Computed values

MoOCp adsorbed on Mo(111); rev-vdW-DF2; Mo-O bond length within the adsorbate: 1.97 Å
bare TiN(100), ordered monolayer of the thiol C18H38S (R-SH → RS* + ½ H2, R = octadecyl); BEEF-vdW on rev-vdW-DF2 geometries (remark: not checked against measurements; a small difference, which magnifies errors); reaction energy per added molecule (on going from 3.20 to 3.74 per nm², negative if favourable): -2.6 eV; reaction energy per added molecule (on going from 3.74 to 4.48 per nm², negative if favourable): -1.6 eV
alpha-quartz SiO2 (space group P3221), F on O's site next to P on Si's site, in its lowest form at each charge; hybrid DFT (HSE06) (remark: not checked against measurements); lowest principal value of the elastic dipole (positive if it expands the crystal) (charge 0): -1.2 eV; middle principal value of the elastic dipole (positive if it expands the crystal) (charge 0): 2.0 eV; highest principal value of the elastic dipole (positive if it expands the crystal) (charge 0): 9.1 eV
reaction CHClI(g) + e⁻ → CClI⁺(g) + H(g) + 2e⁻; CCSD(T)//ωB97X-D3(BJ) (remark: not checked against measurements); thermochemical threshold energy at 0 K: 12.32 eV
InGaZnO$_{4}$ (IGZO) (space group P2/m), (F$_{i}$–F$_{O}$) defect complex, Ga and Zn ordered in rows, charge +1, spin 1/2, on the O site with 2 Ga and 2 Zn at a mean 1.99 Å, about C1 symmetry; r2SCAN on HSE06 geometries; net spin on all the F atoms: 0.02 electrons; net spin on all the Ga atoms: -0.01 electrons; net spin on all the In atoms: 0.00 electrons; net spin on all the O atoms: 0.96 electrons; net spin on all the Zn atoms: 0.03 electrons
reaction Al(C2H5)2(Cp)* → Al(C2H5)(Cp)* + C2H5* on Al-terminated θ-CuAl2(001); optB88-vdW//rev-vdW-DF2 (remark: this method puts whole depositions too far uphill; a bond is so stretched that an adsorbate may be little more than its pieces); reaction energy (each species adsorbed separately): -0.44 eV
adsorbate-free Si(100) with buckled Si-Si dimers in a p(2×2) arrangement, Ga atom (in C2H6Ga; bonded to 2 C, and to Si of the surface) of reacted GaMe3 (split into C2H6Ga (on Si) and CH3 (on Si)), coverage 0.85 per nm²; r2SCAN+rVV10 (remark: other products may be lower); bond length Ga-C: 1.96 Å; bond length Ga-Si (to the surface): 2.38 Å; height above the adsorbate-free surface's top heavy atom: 1.7 Å
gas-phase dissociative electron attachment e⁻ + TiCl2(NMe2)2 → TiCl2(NMe2) + NMe2⁻; r2SCAN-D4//ωB97X-D3(BJ) (remark: not checked against measurements); thermochemical threshold energy at 0 K: 2.79 eV
V_O plus 2 N replacing 2 neighboring O, near the a-HfO$_{2}$/a-InGaZn$_{4}$O$_{7}$ heterointerface, 0.6 Å into the amorphous InGaZn4O7 from interface 1; hybrid DFT (HSE06) (remark: one site in one model; a metastable level; a nearby site is lower; a lower state of another sort isn't counted; includes a wider rearrangement of the stack; an unsure charge correction; this method missed its lab check); transition level above valence band of amorphous InGaZn4O7 (+4/+3): 1.26 eV
splitting of an adsorbed N$_{2}$ molecule into 2 N adatoms on F-precovered Ir(111), F coverage 13.6 nm⁻², 1.03 nm² cell; RPBE//rev-vdW-DF2 (remark: the barrier may be too high, as the path starts above the reactants' lowest state); activation barrier from the adsorbed reactant: 3.92 eV; reverse activation barrier from the separately adsorbed products: 0.83 eV; energy of the transition state relative to the gas-phase reactant: 3.64 eV; energy of the transition state less that on the clean surface, both relative to the gas: 1.05 eV
otherwise H-passivated Si(110) surface, reaction GeCl2(g) → GeCl2* (addition to dangling bonds; the Ge atom bridges the two sites) at two bonded surface atoms (bare Ge and bare Ge), 1.25 nm² cell; rev-vdW-DF2//r2SCAN+rVV10 (remark: not checked against measurements; one of the step's bonds has already formed); adsorption energy before reaction (negative if bound): -0.78 eV
single layer of NbOI$_{2}$-type NbOCl$_{2}$, at +2% strain along the halogen-bridged axis with the other axis held, in a form with no polar shift, on the polar form's lattice; DFT-PBEsol (remark: not checked against measurements); energy relative to the polar form: 32.25 meV per 8-atom cell
a-InGaZnO (In:Ga:Zn = 1:2:1), O atom (bonded to 2 In and 1 Ga at 1.89 to 2.18 Å), defect-free, quenched sample 2; HSE06 on r2SCAN geometries (remark: such values missed their lab check; a learned potential made the glass); quadrupole coupling C_Q of ¹⁷O: 6.27 MHz
rupture of the boron–oxygen bond of B(OH)$_{2}$–OSi(OH)$_{3}$, a molecular model of borosilicate glass, through H$_{3}$O⁺-mediated acid hydrolysis in water, 3 further explicit waters, etchant at 1 mol/L, associative path; PBE0-D3(BJ)/SMD//B3LYP-D4 (remark: this method missed its lab check; probably too high, as the hydronium must stay beside the bond); Gibbs energy barrier at 25 °C (largest rise from the reactants or any minimum reached first): 73.6 kJ/mol; log10 of the Eyring rate per bond in s⁻¹ (25 °C, 1 mol/L of etchant): -0.1
polar orthorhombic (Pca21) HfO$_{2}$ with Co on 6.25% of the cation sites and compensating vacancies on 3.12% of the O sites, stress-free, one quasi-random Hf30Co2O62 cell, single domain, axis 1 the long one and 3 along the polarization as counted from fluorite; r2SCAN+rVV10 (remark: not checked against measurements); piezoelectric constant e33: -1.16 C/m²; piezoelectric constant e31: -1.39 C/m²; piezoelectric constant e32: -1.44 C/m²; piezoelectric constant e15: -0.22 C/m²; piezoelectric constant e24: 0.54 C/m²
bare W(110), reaction Hf(NMe2)4 → C8H23HfN4* + H* (by C-H scission; Hf(NMe2)4 = tetrakis(dimethylamido)hafnium) at a full inhibitor layer of bis(dimethylamino)dimethylsilane (bound by SiMe2(NMe2)2 → SiC4H12N* + C2H6N*; 1.3 per nm²), 1.48 nm² cell, gas at 10 Pa; transition-state theory on optB88-vdW//r2SCAN+rVV10 (remark: not checked against measurements; an unconfirmed saddle; the inhibitors move aside, over an unknown barrier; with estimated vibrations); Arrhenius activation energy of the reaction from the adsorbed state (250 °C): 1.56 eV; log10 of the rate constant of the reaction from the adsorbed state in s⁻¹ (250 °C): -6.5; log10 of the reverse rate constant in s⁻¹ (250 °C): 8.1; log10 of the reaction probability per collision (250 °C): -17.8
HCN adsorbed on Si-terminated MnP-type RhSi(011) (axes b < a < c); RPBE//rev-vdW-DF2 (remark: the same calculation in rev-vdW-DF2 missed its lab check); adsorption energy (negative if bound): -0.48 eV; formation energy (against CH4(g), NH3(g) and H2(g)): 2.72 eV
gas-phase reaction SiH3OCH(CH3)2 → CH3C(CH3)O + SiH4; CCSD(T)//PBE0-D3(BJ) (remark: the same calculation in ωB97M-V missed its lab check on main-group barriers); activation enthalpy at 298 K (one step): 287.0 kJ/mol
cyclo[CCHCHCHCH]* → CHCHCHCHC* on the Al/Ir-terminated (110) surface of IrAl; r2SCAN+rVV10//rev-vdW-DF2 (remark: not checked against measurements); reaction energy (each species adsorbed separately): 0.13 eV
single gas-phase pair of neutral Si and Ru atoms, lowest electronic state found, spin-unrestricted; scalar-relativistic MP2 (remark: unlike r2SCAN's); net number of unpaired spins (0.5 Å apart): 0.00; net number of unpaired spins (1.5 Å apart): 0.00; net number of unpaired spins (1.6 Å apart): 0.00; net number of unpaired spins (1.8 Å apart): 0.00
Hf-site Mo in free-standing 1T-HfS$_{2}$ single layer; rev-vdW-DF2 (remark: a lower bound, as the guest's own compounds aren't counted; not checked against measurements); formation energy when neutral (Hf-rich, with Mo from bcc Mo): 3.94 eV; formation energy when neutral (S-rich, with Mo from bcc Mo): -0.78 eV
surface-hydroxylated m-HfO$_{2}$(-111) (2.3 OH_t and 2.3 OH_br per nm²), surface O atom (bonded to 2 Hf, and to Hf of the adsorbate; 0.5 Å below the adsorbate-free surface's top heavy atom; one of 2 alike) beside the adsorbed product of the step O-H* + (O)2Hf(NEtMe)2* → (O)3Hf(NEtMe)* + HNEtMe (earlier: Hf(NEtMe)4 binds at O-H and loses NEtMe as HNEtMe, then the grafted group loses NEtMe as HNEtMe to another O-H), coverage 0.76 per nm²; r2SCAN+rVV10 (remark: the product may have lower forms); shortest bond length O-Hf: 2.12 Å; longest bond length O-Hf: 2.22 Å; bond length O-Hf (to the adsorbate): 1.97 Å
bare Ru(0001), band of the bend of NH bonded to N and two Ru (the lower in wavenumber of 2 such; one mode per cell) at the reacting site after the step N2H4 → NHNH2* + H* (N2H4 dissociates at a bond to H), 1.0 nm² cell; r2SCAN+rVV10 (remark: the product may have lower forms); share of the named motion in the band: 76 %
BaTiO$_{3}$ (barium titanate) (space group P4mm), tetragonal perovskite structure, in tension along [100], other stresses relaxed; RPBE (remark: in r2SCAN the structure is unstable, or nearly so, even before it's strained); true tensile stress (at 15% tensile strain): 14.0 GPa; true tensile stress (at 17.5% tensile strain): 14.8 GPa; true tensile stress (at 20% tensile strain): 15.4 GPa; true tensile stress (at 22.5% tensile strain): 15.7 GPa; true tensile stress (at 25% tensile strain): 15.8 GPa; true tensile stress (at 27.5% tensile strain): 15.7 GPa
single F-for-O substitution in amorphous-phase Ga$_{2}$O$_{3}$, charge +1, as a fluoride ion, with F bonded to Ga at 1.83 Å, Ga at 2.15 Å; DFT (r2SCAN) (remark: a learned potential made the glass); highest harmonic wavenumber of the defect's atoms, with the host held: 495 cm-1; Bader charge of that F: -0.78 e
the reaction MoCl3* → MoCl2* + Cl* on Si-terminated tetragonal MoSi2(112); harmonic transition-state theory on r2SCAN+rVV10//rev-vdW-DF2 (remark: the same calculation in rev-vdW-DF2 missed its lab check on barriers); log10 of the forward rate constant in s⁻¹ (200 °C): 9.8; log10 of the forward rate constant in s⁻¹ (300 °C): 10.3; log10 of the forward rate constant in s⁻¹ (400 °C): 10.6; log10 of the backward rate constant in s⁻¹ (300 °C, per site at unit coverages): 5.3
Mo2N (space group I41/amd), free-standing 0.59 nm diameter [001] nanowire, 18 atoms per repeat, as Mo12N6; DFT (r2SCAN); calculated band gap: 0.24 eV; vs measured: undoped Mo2N (phase not stated): band gap = 0 eV (a metal, no gap)
unsupported (011) nanosheet comprising 8 cationic layers of orthorhombic Pca21-ZrO$_{2}$, polar axis c, with 1 × (O replaced by NH) on each face per 38 Å² cell, faces named by its polarization as cut; r2SCAN+rVV10 (remark: not checked against measurements; the film left that phase as it relaxed, and what it became depends on the search); effective coordination number in cation layer 1 (counted from the polarization's positive face): 5.6; effective coordination number in cation layer 2 (counted from the polarization's positive face): 6.4; effective coordination number in cation layer 3 (counted from the polarization's positive face): 6.3; effective coordination number in cation layer 4 (counted from the polarization's positive face): 6.4; effective coordination number in cation layer 5 (counted from the polarization's positive face): 6.4; effective coordination number in cation layer 6 (counted from the polarization's positive face): 6.3
α-alumina (space group R-3c), Br$_{O}$, net spin 0 μB at charge +5 and 1 μB at charge +4; HISS (remark: it has rearranged away from the named sites; one charge is never the lowest (negative U); an unsure charge correction; such barriers missed their lab check, and real ones can be far lower); classical capture barrier from the configuration-coordinate curves (hole capture at charge +4): 0.07 eV; Marcus capture barrier (hole capture at charge +4): 0.05 eV
single gas-phase pair of neutral Kr and La atoms, lowest electronic state found, relative to the separate atoms; scalar-relativistic LDA (remark: not checked against measurements); interaction energy (0.35 Å apart): 7906.1 eV; interaction energy (0.4 Å apart): 5400.1 eV; interaction energy (0.45 Å apart): 3833.3 eV; interaction energy (0.5 Å apart): 2823.3 eV; interaction energy (0.6 Å apart): 1635.8 eV; interaction energy (0.7 Å apart): 965.9 eV
a (001) superlattice of rutile TiO2 and HfO2, 3 and 1 cation planes in turn, stress-free, space group Imma, the ideal rutile cell's axes a ≤ b, single domain at 0 K and fixed strain; DFT (LDA) (remark: the same calculation in r2SCAN+rVV10 missed its lab check; undoped rutile TiO2 comes out much too soft); mean static permittivity: 108; static permittivity normal to the layers: 195; static permittivity along a: 64.6; static permittivity along b: 64.6; static permittivity along c: 195
substrate-free Hf$_{0.5}$Zr$_{0.5}$O$_{2}$ film 8 cation layers thick, cut parallel to the (112) plane of the tetragonal P42/nmc crystal, indexed on a 3.6 × 3.6 × 5.2 Å cell, Hf and Zr in alternate planes, with 1 × (O replaced by NH) on each face per 37 Å² cell; HSE06 on r2SCAN+rVV10 geometries (remark: not checked against measurements); energy of the crystal that it was cut from relative to the bulk monoclinic (P21/c) phase: 124.8 meV per cation